Computed values

Q: What does r²SCAN+rVV10 give for TaBaNaSe₄ in P2₁/m, #11?
A: The principal EFG component Vzz at the Na site is 0.41 ×10²¹ V/m², the (Vxx − Vyy)/Vzz at the Na site is 0.10, the abs(CQ) for Na is 1.02 MHz, the max. NQR freq. (Na) is 0.513 MHz, the principal EFG component Vzz at the Ba site is -5.08 ×10²¹ V/m² and the (Vxx − Vyy)/Vzz at the Ba site is 0.37.

Q: What does DFT-r2SCAN give for Ga₂Fe₂LaB in P4/mmm, #123?
A: The principal EFG component Vzz at the La site is -9.60 ×10²¹ V/m², the (Vxx − Vyy)/Vzz at the La site is 0.17, the abs(CQ) for La is 47.8 MHz, the max. NQR freq. (La) is 10.2 MHz, the principal EFG component Vzz at the Fe site is -5.46 ×10²¹ V/m² and the (Vxx − Vyy)/Vzz at the Fe site is 0.14.

Q: What does DFT-r2SCAN give for LiNbSeS in P-3m1?
A: The principal EFG component Vzz at the Nb site is -3.07 ×10²¹ V/m², the (Vxx − Vyy)/Vzz at the Nb site is 0.00, the abs(CQ) for Nb is 23.7 MHz, the max. NQR freq. (Nb) is 3.96 MHz, the principal EFG component Vzz at the Se site is -2.75 ×10²¹ V/m² and the (Vxx − Vyy)/Vzz at the Se site is 0.00.

Q: What does DFT-r2SCAN give for Cs3HfF7 in Cm?
A: The principal EFG component Vzz at the Hf site is 9.48 ×10²¹ V/m², the (Vxx − Vyy)/Vzz at the Hf site is 0.19, the abs(CQ) for Hf is 772 MHz and the max. NQR freq. (Hf) is 165 MHz.

Task: estimate the r²SCAN+rVV10 result for C₂H₉NO₆P₂ in P-1, #2.
Answer: principal EFG component Vzz at the N site 2.59 ×10²¹ V/m², (Vxx − Vyy)/Vzz at the N site 0.39, abs(CQ) for N 1.28 MHz and max. NQR freq. (N) 1.09 MHz

Task: estimate the DFT-r2SCAN result for Ta₃BC₂ in I4/mmm, #139.
Answer: principal EFG component Vzz at the B site -0.09 ×10²¹ V/m², (Vxx − Vyy)/Vzz at the B site 0.00, abs(CQ) for B 0.092 MHz, max. NQR freq. (B) 0.046 MHz, principal EFG component Vzz at the C site 0.19 ×10²¹ V/m² and (Vxx − Vyy)/Vzz at the C site 0.00

Task: estimate the r²SCAN+rVV10 result for (CH6N3)(BF4) in R3m.
Answer: principal EFG component Vzz at the B site -0.26 ×10²¹ V/m², (Vxx − Vyy)/Vzz at the B site 0.00, abs(CQ) for B 0.259 MHz, max. NQR freq. (B) 0.129 MHz, principal EFG component Vzz at the N site -8.63 ×10²¹ V/m² and (Vxx − Vyy)/Vzz at the N site 0.32

Task: estimate the DFT-r2SCAN result for Sn₄Ag₄Sc₃ in Immm, #71.
Answer: principal EFG component Vzz at the Ag site -2.54 ×10²¹ V/m² and (Vxx − Vyy)/Vzz at the Ag site 0.25

Task: estimate the DFT-r2SCAN result for Fe₂LaSi₂ in I4/mmm, #139.
Answer: principal EFG component Vzz at the La site -7.00 ×10²¹ V/m², (Vxx − Vyy)/Vzz at the La site 0.04, abs(CQ) for La 34.9 MHz, max. NQR freq. (La) 7.48 MHz, principal EFG component Vzz at the Fe site -0.18 ×10²¹ V/m² and (Vxx − Vyy)/Vzz at the Fe site 0.88

Task: estimate the DFT-r2SCAN result for MgCdIn4S8 in R3m.
Answer: principal EFG component Vzz at the Mg site -0.032 ×10²¹ V/m², (Vxx − Vyy)/Vzz at the Mg site 0.00, abs(CQ) for Mg 0.153 MHz, max. NQR freq. (Mg) 0.046 MHz, principal EFG component Vzz at the Cd site 3.74 ×10²¹ V/m² and (Vxx − Vyy)/Vzz at the Cd site 0.00

Q: What does DFT-r2SCAN give for CdEuP₂O₇ in P-1, #2?
A: The principal EFG component Vzz at the Eu site is -9.30 ×10²¹ V/m², the (Vxx − Vyy)/Vzz at the Eu site is 0.80, the abs(CQ) for Eu is 203 MHz, the max. NQR freq. (Eu) is 55.5 MHz, the principal EFG component Vzz at the Cd site is 5.60 ×10²¹ V/m² and the (Vxx − Vyy)/Vzz at the Cd site is 0.67.

Task: estimate the DFT-r2SCAN result for Pt₂LaCa₃ in Pmc2₁, #26.
Answer: principal EFG component Vzz at the La site 4.76 ×10²¹ V/m², (Vxx − Vyy)/Vzz at the La site 0.49, abs(CQ) for La 23.7 MHz and max. NQR freq. (La) 4.95 MHz

Q: What does DFT-r2SCAN give for RhNiMg₂P₂ in Ibam, #72?
A: The principal EFG component Vzz at the Mg site is -1.47 ×10²¹ V/m², the (Vxx − Vyy)/Vzz at the Mg site is 0.19, the abs(CQ) for Mg is 7.07 MHz, the max. NQR freq. (Mg) is 2.11 MHz, the principal EFG component Vzz at the Ni site is -2.21 ×10²¹ V/m² and the (Vxx − Vyy)/Vzz at the Ni site is 0.89.

Task: estimate the DFT-r2SCAN result for HfZrPd2Cu2In2 in P-4m2.
Answer: principal EFG component Vzz at the Cu site -0.43 ×10²¹ V/m², (Vxx − Vyy)/Vzz at the Cu site 0.85, abs(CQ) for Cu 2.28 MHz and max. NQR freq. (Cu) 1.27 MHz

Task: estimate the DFT-r2SCAN result for Zn₂La₈Ge in C2/m, #12.
Answer: principal EFG component Vzz at the Zn site -2.34 ×10²¹ V/m², (Vxx − Vyy)/Vzz at the Zn site 0.67, abs(CQ) for Zn 6.91 MHz, max. NQR freq. (Zn) 1.93 MHz, principal EFG component Vzz at the Ge site 6.39 ×10²¹ V/m² and (Vxx − Vyy)/Vzz at the Ge site 0.56

Q: What does DFT-r2SCAN give for Sc3IrGa2Al3 in P-62m?
A: The principal EFG component Vzz at the Sc site is 1.49 ×10²¹ V/m², the (Vxx − Vyy)/Vzz at the Sc site is 0.21, the abs(CQ) for Sc is 7.92 MHz, the max. NQR freq. (Sc) is 1.69 MHz, the principal EFG component Vzz at the Ga site is -4.52 ×10²¹ V/m² and the (Vxx − Vyy)/Vzz at the Ga site is 0.00.

Task: estimate the DFT-r2SCAN result for CuNi₈B₂ in C2/m, #12.
Answer: principal EFG component Vzz at the Cu site 0.48 ×10²¹ V/m², (Vxx − Vyy)/Vzz at the Cu site 0.73, abs(CQ) for Cu 2.55 MHz, max. NQR freq. (Cu) 1.38 MHz, principal EFG component Vzz at the B site 0.32 ×10²¹ V/m² and (Vxx − Vyy)/Vzz at the B site 0.61

Task: estimate the DFT-r2SCAN result for Ag₂As₂O₇ in C2/c, #15.
Answer: principal EFG component Vzz at the Ag site -6.14 ×10²¹ V/m², (Vxx − Vyy)/Vzz at the Ag site 0.70, principal EFG component Vzz at the As site 11.2 ×10²¹ V/m², (Vxx − Vyy)/Vzz at the As site 0.62, abs(CQ) for As 84.2 MHz and max. NQR freq. (As) 44.7 MHz

Task: estimate the DFT-r2SCAN result for SnGaPd₄Sc₂ in R-3m, #166.
Answer: principal EFG component Vzz at the Sc site 0.57 ×10²¹ V/m², (Vxx − Vyy)/Vzz at the Sc site 0.00, abs(CQ) for Sc 3.02 MHz, max. NQR freq. (Sc) 0.647 MHz, principal EFG component Vzz at the Ga site -1.44 ×10²¹ V/m² and (Vxx − Vyy)/Vzz at the Ga site 0.00

Q: What does DFT-r2SCAN give for CrWLa₂C₃ in Cm, #8?
A: The principal EFG component Vzz at the W site is -46.6 ×10²¹ V/m², the (Vxx − Vyy)/Vzz at the W site is 0.19, the principal EFG component Vzz at the Cr site is -7.26 ×10²¹ V/m², the (Vxx − Vyy)/Vzz at the Cr site is 0.36, the abs(CQ) for Cr is 26.3 MHz and the max. NQR freq. (Cr) is 13.5 MHz.

Q: What does r²SCAN+rVV10 give for ZrAgTlTeSeS in P2₁/m, #11?
A: The principal EFG component Vzz at the Tl site is -3.52 ×10²¹ V/m², the (Vxx − Vyy)/Vzz at the Tl site is 0.80, the principal EFG component Vzz at the Ag site is 0.43 ×10²¹ V/m², the (Vxx − Vyy)/Vzz at the Ag site is 0.91, the principal EFG component Vzz at the Zr site is 3.41 ×10²¹ V/m² and the (Vxx − Vyy)/Vzz at the Zr site is 0.93.

Task: estimate the DFT-r2SCAN result for In₂ZnPd₃Zr₃ in Amm2, #38.
Answer: principal EFG component Vzz at the Zn site -1.03 ×10²¹ V/m², (Vxx − Vyy)/Vzz at the Zn site 0.98, abs(CQ) for Zn 3.04 MHz, max. NQR freq. (Zn) 0.806 MHz, principal EFG component Vzz at the In site 6.82 ×10²¹ V/m² and (Vxx − Vyy)/Vzz at the In site 0.73

Q: What does r²SCAN+rVV10 give for CsInI4 in P21/c?
A: The principal EFG component Vzz at the Cs site is -1.93 ×10²¹ V/m², the (Vxx − Vyy)/Vzz at the Cs site is 0.58, the abs(CQ) for Cs is 0.160 MHz, the max. NQR freq. (Cs) is 0.033 MHz, the principal EFG component Vzz at the In site is -2.72 ×10²¹ V/m² and the (Vxx − Vyy)/Vzz at the In site is 0.34.

Task: estimate the r²SCAN+U+rVV10 result for Co₂CsAsBr₈ in R-3, #148.
Answer: principal EFG component Vzz at the Cs site 5.11 ×10²¹ V/m², (Vxx − Vyy)/Vzz at the Cs site 0.00, abs(CQ) for Cs 0.424 MHz, max. NQR freq. (Cs) 0.091 MHz, principal EFG component Vzz at the Co site 1.01 ×10²¹ V/m² and (Vxx − Vyy)/Vzz at the Co site 0.00